## gaseous NbCl4(NCO), name: tetrachloro(isocyanato)niobium
ωB97M-V//ωB97X-D3(BJ) results
remark: not checked against measurements
ionisation energy (vertical): 11.01 eV
adiabatic ionization energy (AIE): 10.04 eV
EA_vert: 2.98 eV
EA_ad: 3.41 eV
vertical photodetachment energy of the anion: 3.68 eV

## aqueous [AlF2(H2O)4]⁺ ion, S = 0 state in an octahedral environment
B3LYP-D4/C-PCM with no outer waters results
bond distance d(O–H) for the H with the most positive atomic charge: 0.972 Å
ZPVE: 277.0 kJ mol⁻¹
coordination number of Al: 6

## isolated neutral Ba–Bi atom pair, lowest-energy spin-unrestricted solution found
scalar-relativistic r2SCAN results
excess of α over β electrons at an interatomic distance of 2.8 Å: 1

## SiI4 adsorbed on Si-terminated C54-TiSi2(111)
rev-vdW-DF2 results
smallest bond length between I of the adsorbate and Ti of the surface: 3.04 Å
length of the longest I-Si bond within the adsorbed species: 2.58 Å